Simulation summary

Formula; Case; Method; Remark; log10 of the desorption rate constant in s⁻¹ at 200 °C; log10 of the desorption rate constant in s⁻¹ at 300 °C; log10 of the desorption rate constant in s⁻¹ at 400 °C
adsorbed BH₂Cl on Ni(111); -; detailed balance with unit sticking on rev-vdW-DF2; this method missed its lab check on binding energies; -2.9; 0.6; 3.0
CO2 adsorbed on Al-terminated Al3Ti(110); -; detailed balance with unit sticking on r2SCAN+rVV10//rev-vdW-DF2; the same calculation in rev-vdW-DF2 missed its lab check on binding energies; 7.4; 8.9; 10.0
AlHI2 adsorbed on Cu(111); -; detailed balance with unit sticking on RPBE//rev-vdW-DF2; the same calculation in rev-vdW-DF2 missed its lab check on binding energies; 7.6; 9.1; 10.2
CH3C(CH2)OH adsorbed on Ir(111); -; detailed balance with unit sticking on optB88-vdW//rev-vdW-DF2; the same calculation in rev-vdW-DF2 missed its lab check on binding energies; 2.9; 5.6; 7.5
cyclic surface species [CH₂CH₂CH₂CHCH] on the Si termination of TaSi₂(101̄2); -; detailed balance with unit sticking on r2SCAN+rVV10//rev-vdW-DF2; the same calculation in rev-vdW-DF2 missed its lab check on binding energies; 5.3; 7.5; 9.0
Ir(acac)(CO)2 adsorbed on Al/Ir-terminated IrAl(110); acac: acetylacetonate; detailed balance with unit sticking on rev-vdW-DF2; this method missed its lab check on binding energies; -9.5; -4.6; -1.1
SiFI₃* on Si-terminated TiSi₂(021) (C49 phase, cell with a < c < b); -; detailed balance with unit sticking on optB88-vdW//rev-vdW-DF2; "the same calculation in rev-vdW-DF2 missed its lab check on binding energies; some starts fell apart, so it may be short-lived"; 10.5; 11.6; 12.4
AlF2I adsorbed on Al-terminated Al3Ta(110); -; detailed balance with unit sticking on RPBE//rev-vdW-DF2; the same calculation in rev-vdW-DF2 missed its lab check on binding energies; -0.3; 2.8; 4.9
C₂H₆(ads) on hex. MoSi₂(101̄1) (Si-term.); -; detailed balance with unit sticking on r2SCAN+rVV10//rev-vdW-DF2; the same calculation in rev-vdW-DF2 missed its lab check on binding energies; 11.6; 11.9; 12.1
PH₃ on the Al/Co-terminated (110) surface of CoAl; -; detailed balance with unit sticking on optB88-vdW//rev-vdW-DF2; the same calculation in rev-vdW-DF2 missed its lab check on binding energies; -0.6; 2.2; 4.1
Al(N(CH₃)₂)F₂* on Al/Rh-terminated RhAl(110); -; detailed balance with unit sticking on RPBE//rev-vdW-DF2; the same calculation in rev-vdW-DF2 missed its lab check on binding energies; 5.8; 7.9; 9.4
atomic I adsorbed on Ni/Si-terminated NiSi(010) (axes b < a < c); -; detailed balance with unit sticking on RPBE//rev-vdW-DF2; the same calculation in rev-vdW-DF2 missed its lab check on binding energies; -8.2; -4.3; -1.7
adsorbed C₂H₄ on Ru(101̄5); -; detailed balance with unit sticking on optB88-vdW//rev-vdW-DF2; the same calculation in rev-vdW-DF2 missed its lab check on binding energies; -1.4; 1.7; 3.8
adsorbed CHCCHCO on Si-terminated CoSi₂(111); -; detailed balance with unit sticking on RPBE//rev-vdW-DF2; the same calculation in rev-vdW-DF2 missed its lab check on binding energies; 1.1; 4.5; 6.9
adsorbed AlH₂Cl on Mo(110); -; detailed balance with unit sticking on optB88-vdW//rev-vdW-DF2; "the same calculation in rev-vdW-DF2 missed its lab check on binding energies; some starts fell apart, so it may be short-lived"; -14.8; -9.3; -5.6
N₂ on β-Mo₂N(001) with both Mo and N atoms in the terminating layer; -; detailed balance with unit sticking on r2SCAN+rVV10//rev-vdW-DF2; the same calculation in rev-vdW-DF2 missed its lab check on binding energies; 1.1; 3.8; 5.7